Simulation summary

Formula; Space group; System; Method; Remark; top zone-centre optical mode [cm^-1]
In3NbTe2; I4/mmm; in the In3SbTe2 lattice; DFT (PBEsol); without LO-TO splitting; 167